DFT results

When Y$_3$Sc$_2$InN$_6$ (Cm, #8) is calculated with PET-OMat-S (machine-learned potential), the lowest q = 0 optical phonon frequency ν$_{opt}$ (minus sign if imaginary) is 103.3 cm⁻¹.
When Nb$_4$Te$_3$ (R$\bar{3}$m, #166) is calculated with LAK (remark: doubtful: it includes the strain energy of another functional's geometry), the ΔH$_f$ is 0.23 eV/atom.
When InGaSe2 (R3m) is calculated with revPBE (remark: doubtful: it includes the strain energy of another functional's geometry), the ΔH$_f$ is -0.49 eV/atom.
When ErCoGa$_5$ (P4/mmm, #123) is calculated with DFT (PBE), the cell volume per atom is 17.3 Å^3/atom.